{"compound": "SrAuO2", "space_group": "Pmma", "method": "DFT-r2SCAN", "real relative permittivity (n² − k²) at 633 nm": 2.2, "imaginary part of the dielectric function at 633 nm": 0.89}
{"compound": "WNaRbS₄", "space_group": "P2₁/m, #11", "method": "r²SCAN+rVV10 shifted to the HSE06 gap", "refractive index n for 589 nm light polarised at 4° to the c axis": 2.41, "n(589 nm) nearly ⊥ bc": 2.42, "n (E ∥ b, λ = 589 nm)": 2.47}
{"compound": "Pd8CuAs2", "space_group": "Cm", "method": "DFT-r2SCAN", "palladium 4d occupation number per atom": 9.3, "palladium 4d band centre (filled states only, Fermi level at zero) [eV]": -2.84, "copper 3d occupation number per atom": 9.8, "copper 3d band centre (filled states only, Fermi level at zero) [eV]": -1.91, "arsenic 4s occupation number per atom": 1.6, "arsenic 4s band centre (filled states only, Fermi level at zero) [eV]": -12.14}
{"compound": "Al₂GaN₃", "space_group": "Cm, #8", "method": "DFT-r2SCAN", "second-order elastic constant C11 [GPa]": 372, "second-order elastic constant C12 [GPa]": 110, "second-order elastic constant C13 [GPa]": 125, "second-order elastic constant C22 [GPa]": 393, "second-order elastic constant C23 [GPa]": 127, "second-order elastic constant C33 [GPa]": 370}